DFT results

When SrYAgS2Se (space group Cmcm) is calculated with DFT-HSE06, the theoretical band gap is 2.4 eV.
We ran DFT (LDA) on NbIr2Cu (space group I4/mmm) and found that its formation energy is -0.3 eV/atom.
When MgLa2HfO6 (space group R-3) is calculated with DFT-HSE06, the theoretical smallest direct gap is 6.371 eV.
We ran PET-OMAD-S (machine-learned potential) on Cs2K2Cd2Te3Se (space group C2) and found that its formation energy is -0.7 eV/atom.
We ran GFN1-xTB (tight binding) on SnSi5 (space group P3m1) and found that its shear modulus (Hill average) is 36.77 GPa, its Young's modulus (Hill average) is 94.92 GPa, its elastic constant C11 is 128.1 GPa, its elastic constant C12 is 49.81 GPa, its elastic constant C13 is 43.11 GPa and its elastic constant C33 is 152.8 GPa.
We ran DFT-PBEsol on Cu2GaAlO4 (space group Pmma) and found that its bulk modulus is 174 GPa.
We ran DFT-HSE06 on In2SSe2 (space group Imm2) and found that its formation energy is -0.6 eV/atom.
When TaO (space group P4/nmm) (constrained to the VO lattice) is calculated with LDA (VWN), the theoretical band gap is 0.0 eV.
When ScGe2 (space group Cmcm) ((001) plane strained biaxially by +1%) is calculated with DFT-HSE06, the volume is 19 Å³/atom.
When MgIn2GeN4 (space group I-4) is calculated with DFT-PBEsol, the elastic constant C13 is 118.5 GPa, the elastic constant C33 is 198.3 GPa, the elastic constant C44 is 98.69 GPa, the Poisson's ratio (Hill average) is 0.298, the longitudinal speed of sound in a polycrystal is 6.326 km/s and the transverse speed of sound in a polycrystal is 3.394 km/s.
We ran DFT-PBEsol on Mg2HgZn2Se5 (space group I-4m2) and found that its lowest optical phonon at the zone centre (negative if imaginary) is 28.02 cm⁻¹.
We ran DFT-PBEsol on TiNbIn (space group I4mm) and found that its lowest optical phonon at the zone centre (negative if imaginary) is 167.7 cm⁻¹.
When ZnTa2O6 (space group C2) is calculated with MACE-MPA-0 (machine-learned potential), the shear modulus (Hill average) is 50.42 GPa, the Young's modulus (Hill average) is 128.1 GPa, the highest zone-centre vibration of the computed cell is 858.0 cm⁻¹, the Poisson's ratio (Hill average) is 0.270, the longitudinal speed of sound in a polycrystal is 4.622 km/s and the transverse speed of sound in a polycrystal is 2.595 km/s.
We ran DFT-r2SCAN on PtCuPSe2 (space group Cmc2_1) and found that its volume is 19 Å³/atom.
We ran DFT-PBEsol on Au2Al2Se3S (space group P1) (remark: doubtful) and found that its static dielectric constant is 14.
When ZrAgGa2 (space group P4/mmm) is calculated with vdW-DF3-opt1, the formation energy is -0.4 eV/atom.